DFT results

1. aqueous H2O2 oxidation of Si–H in Si(SiH3)2(OH)-H with HF present, a cluster model of Si, 3 further explicit waters, etchant at 1 mol/L, its parts already together, multistep oxidation: ωB97M-V/SMD//B3LYP-D4 (remark: this method missed its lab check; the change with temperature is unreliable) Gibbs free energy barrier at 80 °C (largest rise from the reactants or any preceding minimum) 125.6 kJ mol⁻¹, per-bond log10 TST rate (rate in s⁻¹) for 1 M preassociated etchant at T = 80 °C -5.7
2. water attack on cluster-modeled ZrO2 (Zr(OH)3-OZr(OH)3) with Zr-O bond rupture in aqueous solution, 1 further explicit water, in pure water, hydrolysis: ωB97M-V/SMD//B3LYP-D4 (remark: this method missed its lab check; includes the metal's uptake of water; the metal may hold too few waters; forms with a further bridge, which can be much lower, were left out) Gibbs energy change ΔG for forming the prereaction complex from the separated reactants at 25 °C -30.7 kJ mol⁻¹, ΔG‡ (Zr–O cleavage, 25 °C, vs. separated reactants) 19.3 kJ mol⁻¹, relative Gibbs energy of the post-reaction complex (25 °C, separated reactants as zero) 17.6 kJ mol⁻¹
3. cubic GaAs, (Cu(Ga) + Si(Ga)) complex, in its lowest form at each charge: HSE06 (0/-1) charge transition level above the VBM at -1.5% hydrostatic volume change 0.281 eV, (0/-1) charge transition level above the VBM at +1.5% hydrostatic volume change 0.278 eV, thermodynamic transition level 0/-1 above the valence band edge for -2% biaxial strain on (001), in the most stable defect orientation 0.259 eV, thermodynamic transition level 0/-1 above the valence band edge for +2% biaxial strain on (001), in the most stable defect orientation 0.195 eV, thermodynamic transition level (0/-1) relative to the valence band maximum, uniaxial stress along [110] giving -1% strain, energetically preferred orientation 0.270 eV, thermodynamic transition level (0/-1) relative to the valence band maximum, uniaxial stress along [110] giving +1% strain, energetically preferred orientation 0.263 eV
4. gas-phase reaction MoH2Cp2 + Si(NH2)4 → MoH(NHSi(NH2)3)Cp2 + H2, second reactant: a molecular model of an amino group; surface modeled: silicon nitride: transition-state theory with Eckart tunneling on PBE0-D3(BJ)//ωB97X-D3(BJ) (remark: not checked against measurements) common logarithm of the high-pressure limiting rate coefficient in cm³ molecule⁻¹ s⁻¹ at 100 °C -53.5, common logarithm of the high-pressure limiting rate coefficient in cm³ molecule⁻¹ s⁻¹ at 200 °C -45.4, common logarithm of the high-pressure limiting rate coefficient in cm³ molecule⁻¹ s⁻¹ at 300 °C -40.1, common logarithm of the high-pressure limiting rate coefficient in cm³ molecule⁻¹ s⁻¹ at 400 °C -36.3
5. bare (111)-oriented silver surface, ordered monolayer of the carboxylic acid C7H6O2 (R-COOH → RCOO* + ½ H2, R = phenyl), 3.47 molecules per nm², 1 per cell: r2SCAN+rVV10 on rev-vdW-DF2 geometries (remark: not checked against measurements) energy of reaction per attached molecule starting from the unfunctionalised substrate and the gas (negative if downhill) -0.72 eV, substrate work function before coating 4.51 eV
6. In-Ga-O in the amorphous phase (In:Ga at. ratio 2:1), 18 O atoms (those within 4 Å of the defect) at an O vacancy holding two H (charge 0; as two H on metals; the missing O was bonded to 2 In and 1 Ga; nearest metals Ga at 1.9 Å, In at 2.0 Å, In at 2.1 Å, In at 3.4 Å and In at 3.8 Å): r²SCAN (remark: not checked against measurements; a learned potential made the glass; the structure isn't a minimum in HSE06; includes a lasting rearrangement of the glass) average initial-state O 1s core-level binding energy shift relative to the same atoms in the defect-free structure -0.11 eV
7. Si2N2O (Cmc21), P on Si's site next to P on Si's site, charge +1, spin 1/2, about C1 symmetry, nucleus: N with 1 P at 1.66 Å and 2 Si at 1.74 to 1.75 Å, 1.66 Å from the atom with the most spin: r2SCAN on HSE06 geometries (remark: this charge is never the stable one; in a test radical the isotropic part was over 25% off the all-electron value) isotropic ¹⁴N hfcc 35.1 MHz, axial part b of the ¹⁴N hyperfine interaction (A∥ = a_iso + 2b) 6.00 MHz
8. La interstitial in a-Na2Si2O5, charge +3, mean over cells: r2SCAN+rVV10 on r2SCAN geometries (remark: not checked against measurements; a learned potential made the glass; a saddle is unconfirmed; a lower path may be missing) activation barrier for moving 10 Å from the ground-state site 3.37 eV
9. (Mg, Zr)-codoped w-AlN with Mg on 16.7% and Zr on 16.7% of cation sites, (0001) film at -1% biaxial strain, one quasi-random Al32Mg8Zr8N48 cell, uniform polarization reversal through the layered hexagonal structure: r2SCAN+rVV10 (remark: this method missed its lab check; real films switch at far lower fields) intrinsic coercive field from the maximum slope of the switching path, forward 27.9 MV/cm, Ec (intrinsic, max. path slope, backward) 27.4 MV/cm
10. gas-phase silylation reaction CoCl2 + SiHCl3 → Co(SiCl3)Cl + HCl: ωB97M-V//ωB97X-D3(BJ) (remark: not checked against measurements; a ground state's spin is unsure) ΔHr(T = 298 K) 137.7 kJ mol⁻¹, ΔG of reaction at 100 °C and 1 bar 137.3 kJ mol⁻¹, ΔG of reaction at 200 °C and 1 bar 137.7 kJ mol⁻¹, ΔG of reaction at 300 °C and 1 bar 138.1 kJ mol⁻¹, ΔG of reaction at 400 °C and 1 bar 138.6 kJ mol⁻¹
11. In-Zn-O in the amorphous phase (In:Zn at. ratio 2:1), O atom (bonded to 4 In; to 3 In and 1 Zn without the defect; 2.08 Å from the defect) at an O vacancy holding one H (charge +1; as H on metal; the missing O was bonded to 3 In; nearest metals In at 2.1 Å, In at 2.2 Å, In at 2.5 Å, Zn at 3.1 Å and Zn at 3.1 Å): LAK on r2SCAN geometries (remark: such values missed their lab check; a learned potential made the glass) ¹⁷O quadrupolar coupling constant C_Q 3.18 MHz
12. CoAl (Pm-3m), Ar trapped at a vacancy of Co, Ar next to 8 Al and 6 Co: r²SCAN (remark: not checked against measurements; run without spin, though r2SCAN would give the crystal moments; the small cell strains the interstitial, raising its energy) vacancy trapping energy of interstitial argon neglecting zero-point energy (positive when trapping is favorable) 5.29 eV, E_bind(Ar_i–vacancy) incl. ZPE (attraction positive) 5.32 eV